DFT results

Task: estimate the LC-ωPBE-D3(BJ)/SMD//B3LYP-D4 result for the aqueous cleavage of the Si-Si bond of SiH2(OH)-SiH3 (a cluster model of silicon) by water (helped by NH3) (3 further explicit waters, etchant at 1 mol/L, associative path) (remark: this method missed its lab check).
Answer: relative Gibbs energy of the pre-reactive complex (25 °C, separated reactants as zero) 18.8 kJ mol⁻¹, Gibbs free energy difference ΔG at 25 °C of transition state 1 (Si-O formation accompanied by H transfer) with respect to the sum of the isolated reactants 45.2 kJ mol⁻¹, G_rel of the 1st intermediate (adduct, T = 25 °C, referenced to separated reactants) 40.1 kJ mol⁻¹, G_rel of the second TS (Si–Si bond rupture, 25 °C, zero at the isolated reactants) 67.9 kJ mol⁻¹, Gibbs free energy of the second intermediate (bond cleaved, new group on the central atom) relative to the separated reactants at 25 °C 44.3 kJ mol⁻¹ and ΔG(separated reactants → H-transfer TS3) at 25 °C 43.2 kJ mol⁻¹

Task: estimate the ωB97M-V/C-PCM//B3LYP-D4 result for the aqueous cleavage of the Hf-O bond of Hf(OSiH3)2(OH)-OSiH3 (a cluster model of a silicate of Hf) by OH⁻ (3 further explicit waters, etchant at 1 mol/L, hydrolysis) (remark: this method missed its lab check; the metal has fewer neighbors than in many solids, so may react far more easily than its film; the metal may hold too few waters; ωB97M-V's barriers on metals are below measured ones; forms with a further bridge, which can be much lower, were left out).
Answer: ΔG‡ at 25 °C (maximum rise in G from the reactants or any prior minimum) 71.1 kJ mol⁻¹ and lg(k/s⁻¹) per bond from Eyring theory at 25 °C and c(etchant) = 1 mol/L 0.3

Task: estimate the r²SCAN+rVV10 result for an O atom (bonded to C; 3.7 Å above the adsorbate-free surface's top heavy atom) of intact adsorbed Mo(CO)6 on bare monoclinic HfO2(001) (coverage 0.95 per nm²) (remark: the surface is metastable, as it has a lower form; a bond of the surface opens).
Answer: bond distance R(O–C) 1.14 Å

Q: What does r²SCAN+rVV10 give for the reaction NH3(g) → NH2* + H* (dissociative adsorption; NH2 goes to the Ge atom and H to the Sn atom) at neighbouring atoms of two dimers in one row (bare Ge and bare Sn) on unpassivated, adsorbate-free Ge(001) surface, 2×1 (2.56 nm² cell)?
A: The R(N-Ge) in the transition-state geometry, new bond is 1.93 Å, the R(H-Sn) in the transition-state geometry, new bond is 1.85 Å, the R(N-H) in the transition-state geometry, bond broken is 1.76 Å and the lower limit of the transition-state imaginary frequency is 799 cm-1.

Q: What does HSE06 give for Li on Zn's site next to Li on Zn's site in InGaZnO4 [P2/m] (with its cations ordered, net spin 1 μB at charge +1 and 0 μB at charge 0) (remark: the carrier changes its orbital on the way; such barriers missed their lab check, and real ones can be far lower)?
A: The classical barrier for electron capture at charge state +1 (configuration-coordinate diagram) is 0.53 eV.

Q: What does optB86b-vdW give for bilayer WSSe with the Se–Se interface (S–W–Se/Se–W–S) and AbA BcB stacking (under a vertical pressure of 2 GPa, sites lettered from the bottom, anions in capitals) (remark: not checked against measurements; sensitive to the choice of valence shells)?
A: The interlayer gap Δz between the interfacial atomic planes is 3.035 Å.

Q: What does PBEsol on HSE06 geometries give for an N dangling bond (backed by two Si) with added F (charge 0; 2.1 Å into the amorphous SiO2 from the interface; nearest its centre are F at 0.7 Å, N at 0.7 Å and Si at 2.1 Å) in a stack of nitrided SiO2/Si(001) (remark: atoms' shifts narrowly missed their lab check; one small model of the interface)?
A: The defect-induced O 1s XPS binding energy shift in the initial-state approximation for the one atom of the higher-valued of 2 types located 3.0 Å from the center of the defect is 0.12 eV, the defect-induced initial-state O 1s core-level shift for one atom 3.1 Å from the defect center is -0.21 eV, the defect-induced O 1s core-level binding energy shift (initial-state approximation, single atom at 3.2 Å from the defect centre, lower-valued of 2 groups there) is 0.11 eV, the defect-induced O 1s XPS binding energy shift in the initial-state approximation for the one atom of the higher-valued of 2 types located 3.2 Å from the center of the defect is 0.19 eV, the defect-induced O 1s core-level binding energy shift (initial-state approximation, single atom at 3.3 Å from the defect centre, lower-valued of 2 groups there) is -0.11 eV and the defect-induced O 1s XPS binding energy shift in the initial-state approximation for the one atom of the higher-valued of 2 types located 3.3 Å from the center of the defect is 0.03 eV.

Task: estimate the HSE06 result for nitrogen vacancy near the Al2SiO5/GaN(0001) interface (6.2 Å into the GaN from interface 2, the N face, (000-1), of GaN against Al2SiO5, at a site bonded to 4 Ga) (remark: one site in one model; a metastable level; this method missed its lab check).
Answer: vertical transition level relative to the valence band maximum of GaN, q = +2 → +1 1.32 eV, reorganisation energy released in charge state +1 after vertical charge transition from +2 0.97 eV, vertical transition level relative to the valence band maximum of GaN, q = +1 → +2 -0.48 eV, reorganisation energy released in charge state +2 after vertical charge transition from +1 0.83 eV and configuration coordinate displacement ΔQ for the +2/+1 transition 3.9 amu^½ Å